Crystal	Space group	System	Theory	Remark	Result	experiment
inverse perovskite AuRb3O	-	-	r2SCAN+rVV10	-	bulk modulus B 20 GPa	-
Pa4CuTl11F32	Cm, No. 8	-	PBE0	-	cell volume per atom 20 Å3/atom	-
wurtzite-derived Mg2SbN3	Cmc21	-	hybrid DFT (HSE06)	-	computed band gap 2.7 eV	-
Hf	P4132	-	DFT (r2SCAN)	-	rigidity modulus 34 GPa; E-modulus 92 GPa	Hf (P63/mmc): shear modulus = 55.8 GPa (polycrystal, 293 K); Hf (hexagonal, P63/mmc): Young's modulus = 138 GPa (298 K)
InNa7Cl8	P4/mmm, No. 123	-	r2SCAN+rVV10	-	cell volume per atom 23 Å3/atom	-
Cu3LiN	Pm-3m, No. 221	-	DFT (r2SCAN)	-	E_form 0.1 eV/atom	-
AlTlRbCsS4	C2/c, No. 15	Be_{Al} defect	derived from HSE06, and from the study of a defect (r2SCAN, against HSE06's band edges)	-	impurity acceptor level depth, measured from the closest band edge 1.21 eV	-
COSP7F35	P3m1, No. 156	-	r2SCAN+rVV10	-	bulk modulus B 12 GPa	-
TaCu16Y7O32	C2, No. 5	-	r2SCAN+U	the magnetic order is undecided	magnetic moment per atom 0.0 μ_B/atom	-
Ni3Y6CsSi3Cl6	P-62m, No. 189	-	r2SCAN+rVV10	-	E_form -1.7 eV/atom	-
Zn3Ru	I4/mmm, No. 139	-	DFT (r2SCAN)	-	magnetic moment per atom 0.1 μ_B/atom	-
θ-Al2Cu	-	elements: metals	DFT (r2SCAN)	-	formation energy of the most stable exchange antisite pair 1.19 eV	-
Mo8Nb12Sc2Pd7Se8S32(0001)	R3m, No. 160	slab: large	RPBE	-	DFT-RPBE adsorption energy E_ads of O 2.71 eV	-
Pt2Nb(031)	Immm, No. 71	-	DFT (r2SCAN)	-	γ_surf 2.3 J/m²	-
AlTa4Te4	Pbam	(100) surface	DFT (r2SCAN)	on (100), nearest to Ta	energy of dissociatively adsorbed H2 with adjacent fragments, using the r²SCAN functional 0.93 eV	-
ordered CoGa0.25Al0.75(110)	Im-3m, No. 229	-	DFT (r2SCAN)	-	γ_surf 2.1 J/m²	-
Pd2S3	Pmmn, No. 59	-	DD-RSH-CAM with spin-orbit coupling	-	computed band gap 1.5 eV	-
pyrochlore Lu2Ge2O7	Fd-3m	-	r2SCAN, with faces that a learned potential relaxed and DFT didn't	-	formation energy of a 5 nm nanoparticle from MLIP-relaxed slabs (no DFT relaxation) -2.658 eV/atom	-
CdCa4O5	I4/m, No. 87	-	DFT (r2SCAN)	-	density ρ 4.31 g/cc; formation energy with respect to competing phases 0 meV/atom; cohesive energy per atom 5.20 eV/atom	-
SnHf2O5	P21/c, No. 14	-	DFT (r2SCAN)	-	bulk modulus B 80 GPa	-
CdIn2GeP4	I-42m	-	r2SCAN+rVV10	-	bulk modulus B 73 GPa	-
Nb12Sn7O44	P-1, No. 2	-	PBE0	-	E_form -2.4 eV/atom	-
Ga2Ni2Si	P-3m1, No. 164	-	DFT (r2SCAN)	-	density ρ 7.28 g/cc; formation energy with respect to competing phases 23 meV/atom; cohesive energy per atom 4.32 eV/atom; Fermi-level density of states 0.24 per eV per atom	-
Pb2Cu5Hf8	P4/mmm, No. 123	-	DFT (r2SCAN)	-	cell volume per atom 20 Å3/atom	-
AgAuSe	C2/m	(10-1) surface	DFT (r2SCAN)	-	γ_surf 0.3 J/m²	-
Ba5Nb2O11	Cmcm, No. 63	-	derived from HSE06, and from the study of self-trapping (r2SCAN, with the carrier's self-interaction removed)	-	computed band gap Eg less the depth of the STH state 1.96 eV	-
AuPt3Ti3ScGe4	Pmm2, No. 25	-	DFT (r2SCAN)	-	magnetic moment per atom 0.0 μ_B/atom	-
Ge12Si11	Pm-3n	-	the study of doping limits (r2SCAN+rVV10, against HSE06's band edges)	-	p-type pinning level E_pin − E_VBM -0.22 eV; n-type doping limit below the conduction band minimum -0.40 eV; larger of the n-type and p-type doping limits -0.22 eV	-
Ru2CaO6	P-31m, No. 162	Vac_{O}⁰ defect	DFT (r2SCAN)	-	ΔM_tot per vacancy 0.00 μB	-
KNaSb2S4	C2	-	hybrid DFT (HSE06)	-	computed band gap 1.9 eV	-
Co4NiTe10	C2/m, No. 12	-	DFT-PBEsol	-	cell volume per atom 22 Å3/atom	-
Mn13(As6O12)2(OH)14	P-1	-	r2SCAN+U+rVV10	-	bulk modulus B 21 GPa	-